| crystal | space group | system | theory | electronic density of states near the Fermi level (within about 0.2 eV) [states/eV per atom] |
|---|---|---|---|---|
| germanium oxide | - | (100)-oriented film, thickness ~11 Å, Te replacing the outermost O atoms | GGA-PBEsol | 0.217 |
| Ga₂Ta₃ | P4/mbm | (100) surface plane, slab thickness = 10.2 Å | RPBE | 0.654 |